DFT results

crystal & space group & case & theory & remark & result \\
\hline
Ca5Pb3 & P63/mcm & (10-11) surface, 13.0 Å film & HSE06 & - & density of states within about 0.2 eV of the Fermi level 0.351 states/eV per atom \\
CrCu8 & I4/mmm & - & HSE06 & - & density of states within about 0.2 eV of the Fermi level 0.223 states/eV per atom; spin polarisation near the Fermi level -16.55 %; largest spin moment on one atom 3.820 μB \\
cubic TiVRuSn(110) surface & F4̄3m, #216 & t_film = 4.4 Å & PBEsol & - & density of states within about 0.2 eV of the Fermi level 1.188 states/eV per atom; spin polarisation near the Fermi level 12.73 %; largest spin moment on one atom 1.489 μB \\
VCu2 & - & (101) film, about 10 Å thick ({331} on the underlying cubic axes), with Au for the outermost Cu & LDA & - & density of states within about 0.2 eV of the Fermi level 1.029 states/eV per atom; largest spin moment on one atom 0.002 μB \\
tetragonal Li₂AuSn₂(001) surface & I4₁/amd, #141 & t_film = 9.8 Å & r²SCAN & doubtful & density of states within about 0.2 eV of the Fermi level 0.460 states/eV per atom \\
monoclinic Ti₅O₂(001) surface & C2/c, #15 & t_film = 10.7 Å & r²SCAN & - & density of states within about 0.2 eV of the Fermi level 0.735 states/eV per atom \\
Mg5Zn4 & I4/mmm & (100) surface, 8.7 Å film & LDA & doubtful & density of states within about 0.2 eV of the Fermi level 0.447 states/eV per atom \\
orthorhombic Sr₃Al₂Ge₂(010) surface & Immm, #71 & t_film = 12.0 Å & HSE06 & - & density of states within about 0.2 eV of the Fermi level 0.325 states/eV per atom \\
SnTe₅ & - & (100) slab, approx. thickness 11 Å, Se instead of the outermost Te & PBEsol & - & density of states within about 0.2 eV of the Fermi level 0.579 states/eV per atom \\
tetragonal TiAl₈ & I4/mmm, #139 & - & r²SCAN & - & density of states within about 0.2 eV of the Fermi level 0.526 states/eV per atom \\
orthorhombic NbFeGe(010) surface & Pnma, #62 & t_film = 5.7 Å & PBEsol & - & density of states within about 0.2 eV of the Fermi level 0.759 states/eV per atom \\
NaCl-type InSe(001) surface & - & t_film = 14.5 Å & HSE06 & - & density of states within about 0.2 eV of the Fermi level 0.374 states/eV per atom \\